- SrFeOsO6 (space group P312, no. 149): PBEsol (remark: doubtful) V/N 13.0 A^3/atom
- Ca3MgO4 (space group Cmmm, no. 65): MACE-MPA-0 (machine-learned potential) V/N 13.1 A^3/atom